HSE06 gives substitutional Os on the In site (OsIn) in bixbyite In2O3 (Ia-3, cubic) (charge +3, spin 1, on the In site with 6 O at a mean 2.19 Å, about C2 symmetry, nucleus: In with 6 O at 2.10 to 2.34 Å, 3.41 Å from the atom with the most spin, mean of 2 alike) (remark: the isotropic part lacks core polarization) an A_iso(¹¹⁵In) of 47.5 MHz and an anisotropic ¹¹⁵In hyperfine interaction constant b (A∥ = a + 2b) of 3.64 MHz.
r²SCAN on HSE06 geometries gives the complex formed by substitutional Si on the Hf site and substitutional In on the Hf site (SiHf–InHf) in monoclinic HfO2 (charge 0, spin 1/2, about C1 symmetry, nucleus: In with 6 O at 2.09 to 2.32 Å, part of the defect, 2.95 Å from the atom with the most spin) (remark: a lower, rearranged state exists; the isotropic part lacks core polarization) an A_iso(¹¹⁵In) of -12.5 MHz and an anisotropic ¹¹⁵In hyperfine interaction constant b (A∥ = a + 2b) of 1.12 MHz.
r²SCAN on HSE06 geometries gives substitutional vanadium on the Ga site in ZnGaInO4 (P2/m, monoclinic) (Ga and Zn ordered in rows, charge 0, spin 1, about Cs symmetry, nucleus: In with 6 O at 2.16 to 2.23 Å, 3.64 Å from the atom with the most spin) (remark: the isotropic part lacks core polarization) an A_iso(¹¹⁵In) of 27.9 MHz and an anisotropic ¹¹⁵In hyperfine interaction constant b (A∥ = a + 2b) of 0.83 MHz.
HSE06 predicts that the complex formed by a P antisite on the In site and a P antisite on the In site (PIn–PIn) in ZB InP (charge -1, spin 1/2, about C1 symmetry, nucleus: In with 4 P at 2.55 to 2.58 Å, 4.41 Å from the atom with the most spin) (remark: this charge is never the stable one; the isotropic part lacks core polarization) has an A_iso(¹¹⁵In) of 103 MHz and an anisotropic ¹¹⁵In hyperfine interaction constant b (A∥ = a + 2b) of 7.79 MHz.